When an O atom (bonded to 2 In and 1 Ga; 2.57 Å from the defect) at an O vacancy (charge 0; the missing O was bonded to 3 In and 1 Zn; nearest metals In at 1.4 Å, In at 2.0 Å, In at 2.7 Å, Zn at 2.7 Å and Ga at 3.1 Å) in melt-quenched amorphous InGaZnO₄ (quench rate 3 K/ps) is calculated with r2SCAN meta-GGA (remark: not checked against measurements; a learned potential made the glass; it may ionize in a larger cell; with the core hole its sign may differ), the initial-state O 1s binding-energy shift (relative to its element's mean in the defect-free film) is -0.13 eV and the initial-state O 1s binding-energy shift (relative to the same atom without the defect) is 0.33 eV.